Simulation summary

Crystal & Symmetry & Method & Minimum optical phonon frequency ω_min at the Γ point (imaginary modes negative) [cm-1] \\
\hline
Al4CoTh & Cmcm, no. 63 & PET-OMat-S (machine-learned potential) & 85.25 \\